DFT results

transition-state theory on ωB97M-V//PBE0-D3(BJ) gives the gas-phase reaction Sn(OtBu)4 + H2O → Sn(OH)(OtBu)3 + tBuOH (remark: not checked against measurements; the saddle lies below the separated products; the barrier from the reactants' complex may be much higher) a log10(k′/s⁻¹), with k′ the pseudo-first-order rate constant at 100 Pa co-reactant and 200 °C of 0.8, a log10(k′/s⁻¹), with k′ the pseudo-first-order rate constant at 100 Pa co-reactant and 300 °C of 1.1 and a log10(k′/s⁻¹), with k′ the pseudo-first-order rate constant at 100 Pa co-reactant and 400 °C of 1.3.
r2SCAN gives a Ga atom (bonded to 5 O at 1.89 to 1.95 Å) in amorphous InGaZnO4 with a low mass density of 5.53 g cm⁻³ (sample 7, generated by quenching, no defect introduced) (remark: such values missed their lab check; a learned potential made the glass) a ⁷¹Ga quadrupole coupling constant (C_Q) of 7.7 MHz and a quadrupole asymmetry parameter η of 0.62.
HSE06 gives the point defect Mn_In in cubic indium oxide (charge 0, spin 2, on the In site with 6 O at a mean 2.19 Å, about C2 symmetry, nucleus: Mn with 6 O at 1.93 to 2.30 Å, part of the defect and with the most spin) (remark: transition-metal guests' couplings missed their lab check; the orbital term is left out, and may be large) a ⁵⁵Mn principal hyperfine coupling constant of smallest magnitude of -43.1 MHz, a ⁵⁵Mn A-tensor principal component (middle by magnitude) of -129 MHz, an A(⁵⁵Mn) principal value of largest magnitude of -130 MHz and a ⁵⁵Mn A_iso (core-polarisation contribution) of -250 MHz.
rev-vdW-DF2 predicts that dissociation of adsorbed MoBr4 into MoBr3* and Br* on Si-terminated Mo3Si(110) (remark: this method missed its lab check; it probably has a faster way to split) has a reaction barrier measured from the adsorbed reactant of 0.17 eV and an Ea,app (from the gas-phase reactant) of -3.44 eV.
r2SCAN gives the F-43m phase of InAs with Be-for-In substitution at 6.25% of the In positions (doping level 1.1×10²¹ cm⁻³) (regular array of uncharged dopant atoms, r2SCAN+rVV10-optimized cell of the undoped host, spin-orbit effects omitted) (remark: the same calculation in HSE06 missed its lab check) a Moss–Burstein shift from rigid-band doping of the pure host to the same hole concentration of 0.555 eV, a hole optical mass from rigid-band filling of the pure host to the same carrier concentration of 0.499 m_0 and an unscreened Drude plasma frequency of the pure host with equivalent rigid-band hole doping of 1.75 eV.
HSE06 gives V_O with added H near the a-SiO2/a-InGaZnO4 interface (model 2) (d_int = 6.6 Å (in a-InGaZnO4, from interface #1)) (remark: one site in one model; the passivant doesn't stay bonded at the defect; includes a wider rearrangement of the stack; its depth differs with its charge; not checked against measurements) an E_bind (> 0 if bound) relative to interstitial H 5.0 Å into amorphous InGaZnO4, EF at CBM (a-InGaZnO4) of 1.17 eV.
optB86b-vdW on r2SCAN geometries gives a neutral Al vacancy in NiAl (Pm-3m) (remark: not checked against measurements; the vacancy reconstructs) a formation energy with μ_Al = E_bulk(Al) of 2.13 eV.
r2SCAN+rVV10 predicts that HNMe2 adsorbed on θ-TaN(0001), with a full layer of NH in the places of the next N (intact molecule, surface coverage 1.12 nm^-2) (remark: not checked against measurements; an idealized termination) has an Ead (negative values indicate attraction to the surface) of -0.43 eV.
transition-state theory on r2SCAN+rVV10 gives the reaction Si-H* + Hf(MeCp)2Me2 → Si-Me* + HfH(MeCp)2Me (Hf(MeCp)2Me2 = dimethylbis(methylcyclopentadienyl)hafnium) on H-terminated Si(100)-(2×1), one H per surface dimer atom (supercell area 1.18 nm², p_gas = 10 Pa) (remark: this method missed its lab check on sticking probabilities; crowded by its periodic images; with estimated vibrations) a log10 of the prefactor of the reaction from the adsorbed state in s⁻¹ at 250 °C of 11.4 and a base-10 logarithm of the unimolecular rate constant from the adsorbed state in s⁻¹ at 250 °C of -0.1.
rev-vdW-DF2 predicts that gaseous Zr2(dmap)2(OiPr)6 (from the crystal with space group P-1, 2 formula units per primitive cell, an ordered model of a disordered crystal) has a net dipole moment of 4.36 D, an average Zr–O bond length of 2.115 Å, an average Zr–N bond length of 2.532 Å and a mean bridged Zr-Zr distance of 3.298 Å.
B2GP-PLYP-D3(BJ)//ωB97X-D3(BJ) predicts that the gas-phase DI channel e⁻ + Zr(O)H → 2e⁻ + ZrO⁺ + H (remark: not checked against measurements) has a thermochemical reaction threshold ΔE(0 K) of 9.46 eV.
r2SCAN predicts that C at a (11-24)[1-100] STGB in hcp Ru (interstitial, 3.1 solute atoms/nm²) has a nearest-neighbor C-Ru distance (shortest) of 1.95 Å, a Bader charge on the carbon solute of -0.76 e and a normal expansion relative to the clean grain boundary of 0.13 Å.
r2SCAN+rVV10 gives the etch step *Al + *OH + HCl(g) + H2O(g) → *Al-Cl + H2O(g) + H2O(g) (HCl turning OH into H2O, with H2O as the proton's relay) on hydroxylated α-Al2O3(0001), with 15.3 bridging OH per nm² (1.37 nm² cell) (remark: the saddle covers only a later part of the step; the saddle may be that of another motion) an O-Al interatomic distance at the saddle point, longer of two bonds the reaction breaks of 3.40 Å and a lower-bound estimate of the imaginary harmonic frequency at the transition state of 69 cm-1.
B2GP-PLYP-D3(BJ)//ωB97X-D3(BJ) predicts that the gas-phase dissociative electron attachment e⁻ + AlMe2(dmae) → AlMe2⁻ + dmae (dmae: 2-dimethylaminoethoxo) (remark: not checked against measurements) has a thermochemical reaction threshold ΔE(0 K) of 5.18 eV.
r2SCAN ΔSCF on r2SCAN+rVV10 geometries gives an O atom (in ClMoO2; bonded to Mo) of the adsorbed product of the step O-H* + MoO2Cl2 → O-MoO2Cl* + HCl on monoclinic ZrO2(001) hydroxylated to 7.5 bridged OH groups/nm² (surface coverage 0.93 nm⁻²) (remark: not checked against measurements; the product may have lower forms) an O 1s binding energy shift relative to O bonded to Mo in gas-phase MoO2Cl2 of -2.81 eV, an O 1s initial-state shift vs. Mo-bound O in MoO2Cl2(g) of -1.20 eV and a final-state effect on the O 1s core-electron binding energy shift from O bonded to Mo in gaseous MoO2Cl2 of -1.61 eV.
HSE06-D3(BJ)//r2SCAN+rVV10 with a ωB97M-V cluster correction predicts that the etch step (*O)SiF3 + CF2(g) → SiF3-CF2-*O (CF2 inserting into the Si-O back bond; once the site has reacted with 1 HF) on amorphous SiO2 surface with 4.1 fluorine atoms per square nanometer (at a site with one Si that starts bonded to F at 1.56, F at 1.57, F at 1.57 and O at 1.61 Å, whose 1.61 Å bond breaks, 1.45 nm² cell) (remark: not checked against measurements; one patch of a glass that a learned potential made; one site of one small amorphous model; the surface is metastable, as it has a lower form) has a binding energy of the reactant to the surface (negative if bound) of -0.18 eV and a product energy minus the sum of the isolated reactant energies of -0.74 eV.
DD-PBE0 gives F_O in amorphous In-Ga oxide (In:Ga = 1:1) (O site originally coordinated by two Ga (1.90, 1.92 Å) and one In (2.24 Å), Fermi level at the CBM, referenced to ½F2 and ½O2) (remark: a learned potential made the glass; not checked against measurements; one site in one model; may include the glass's own relaxation) an energy of formation for charge state +1 of -0.43 eV and an energy of formation for charge state -1 of 0.14 eV.
rev-vdW-DF2 gives the reaction SiH2CH3* → SiHCH3* + H* on Si-terminated hexagonal MoSi2(10-11) (remark: not checked against measurements) a reaction energy for separately adsorbed reactants and products of -0.48 eV.
r2SCAN gives Mg on Si's site next to Si on N's site in beta-Si3N4 (P63/m) (charge -2, C1 but nearly Cs symmetry) (remark: further local modes may be missing) a mean Mg–N distance (defect Mg to 3 N neighbours) of 1.918 Å and a net spin magnetic moment of 1 μ_B.
harmonic transition-state theory on rev-vdW-DF2 gives CHCCHCC* → CHCCH* + C2* on Mo(110) (remark: this method missed its lab check on barriers; the barrier may be too low, as DFT didn't follow the whole path) a log10 of the forward rate constant in s⁻¹ at 200 °C of 3.7, a log10 of the forward rate constant in s⁻¹ at 300 °C of 5.3, a log10 of the forward rate constant in s⁻¹ at 400 °C of 6.5 and a log10(k_rev/s⁻¹) at 300 °C, per site at unit coverages of 0.9.
scalar-relativistic PBE0 predicts that an isolated S⁰–Hf⁰ atom pair (energy: CM frame, scattering: classical, potential: repulsive part, state: lowest found) (remark: not checked against measurements) has a momentum-transfer cross section at 100 eV of 4.04 Å², a momentum-transfer cross section at 300 eV of 2.49 Å², a momentum-transfer cross section at 1000 eV of 1.30 Å² and a momentum-transfer cross section at 3000 eV of 0.672 Å².
DD-RSH-CAM gives the point defect N_i in alpha-germanium telluride (remark: a charge may not be stable; a lower state may be missing; spin-orbit coupling matters here, and is left out; this method missed its lab check) a (−3/−1) defect level above the top of the valence band of 0.33 eV and a (−3/−1) defect level below the bottom of the conduction band of 0.22 eV.
transition-state theory on r2SCAN+rVV10 (no better than guessing on published processes) gives the initial uptake of (1-ethyl-1,4-cyclohexadiene)(ethylbenzene)ruthenium after the inhibitor butanethiol (100 Pa; a layer with a one-molecule gap in each cell wherever it stays) on bare TiN(100) versus amorphous Si3N4 with 4.3 NH2 and 4.3 NH per nm² (precursor at 10 Pa) (remark: this method missed its lab check on sticking probabilities; first steps on ideal surfaces, not a film's selectivity; one patch of a glass that a learned potential made; the slab has a lower form; this approach missed its lab check on selectivity; uptake on Si3N4 is rough; uptake on TiN(100) may be too low) a decimal log of the ratio of uptake rates on TiN(100) and on Si3N4 at 250 °C of -25.8 and a decimal log of the ratio of uptake rates on TiN(100) and on Si3N4 at 350 °C of -22.1.
PBE0-D3(BJ) gives the gas-phase reaction Mo(tBu)F5 → MoF5 + tBu a Mo-C bond length to the leaving ligand in the reactant of 2.198 Å, a Σ(Wiberg-Mayer bond orders) to the leaving ligand of 0.76, a relaxed force constant of the cleaved bond, before cleavage of 159 N/m, a net Bader charge on the leaving group in the reactant of 0.07 e and an electronic dissociation energy with fragments kept at their geometries in the reactant of 212 kJ/mol.
ωB97M-V/C-PCM//B3LYP-D4 predicts that the aqueous cleavage of the Si-C bond of Si(OH)3-CH2SiH3 (a cluster model of SiC or SiCO) by F⁻ with NH4⁺ (extra explicit H2O: 3, etchant: 1 mol/L, preassociated, mechanism: associative) (remark: this method missed its lab check) has a ΔG(separated reactants → reactant complex) at 25 °C of 9.9 kJ/mol, a Gibbs free energy of the first transition state (Si-F bond formation) relative to the separated reactants at 25 °C of 46.8 kJ/mol, a ΔG(INT) vs. separated reactants (adduct, 25 °C) of 33.1 kJ/mol, a ΔG‡(TS2) with respect to the separated reactants for Si–C scission with H transfer at 25 °C of 133.9 kJ/mol and a G_rel of the product complex (25 °C, reference: infinitely separated reactants) of -58.6 kJ/mol.
rev-vdW-DF2 predicts that Ni3C (R-3c) (remark: not checked against measurements) has a Gf at 200 °C (harmonic phonon calculation) of 0.015 eV per atom, a Gf at 300 °C (harmonic phonon calculation) of 0.012 eV per atom and a Gf at 400 °C (harmonic phonon calculation) of 0.009 eV per atom.
PBE0-D3(BJ)//ωB97X-D3(BJ) gives the reaction NbO2Br(g) + e⁻ → NbOBr⁺(g) + O⁻(g) + e⁻ (remark: not checked against measurements) a thermochemical reaction threshold ΔE(0 K) of 12.97 eV.
transition-state theory on HSE06-D3(BJ)//r2SCAN+rVV10 gives the reaction [C4H9S]* + HfCl4 → Cl* + [C4H9S]HfCl3 at a full inhibitor layer of butanethiol (bound by BuSH + OH* → C4H9S* + H2O; 5.7 per nm²) on model of the native oxide film on cobalt, wurtzite CoO(0001) with bridging OH at a surface density of 5.7 nm⁻² (supercell area 1.40 nm², p_gas = 10 Pa) (remark: not checked against measurements; from a constrained structure, not a true saddle; with estimated vibrations) an Arrhenius activation energy for reaction from the adsorbed state (250 °C) of 2.72 eV, a base-10 logarithm of the unimolecular rate constant from the adsorbed state in s⁻¹ at 250 °C of -14.5 and a base-10 logarithm of the reactive sticking coefficient, 250 °C of -28.6.
DD-r2SCAN gives the point defect Au_i in monoclinic hafnium oxide (P2_1/c) (total spin moment of 1 μB in the +2 charge state and 0 μB in the +1 charge state) (remark: one charge is never the lowest (negative U); one vibration describes it poorly; the host also self-traps holes; such values missed their lab check) a luminescence band width at 0 K for capture of a hole by the defect with charge +1 of 0.38 eV.
ωB97M-V/C-PCM//B3LYP-D4 predicts that the cleavage of the Si–H bond in the Si(SiH3)(OH)2–H cluster model of silicon by F⁻ in aqueous solution (3 additional explicit water molecules, 1 M etchant, associative mechanism) (remark: this method missed its lab check) has a G_rel of the product complex (25 °C, reference: infinitely separated reactants) of -70.6 kJ/mol.
RPBE//rev-vdW-DF2 gives CCHC/Ir(211) (remark: the same calculation in rev-vdW-DF2 missed its lab check) a formation energy ΔEf with respect to gaseous CH4 and H2 of 4.29 eV.
r2SCAN+rVV10 gives H2S on 1 ML H-capped Ge(111) (one H atop each top Ge) (intact molecule, surface coverage 0.80 nm^-2) a net Bader charge of the adsorbate of -0.01 e and a vacuum-level change caused by the adsorbate of 0.05 eV.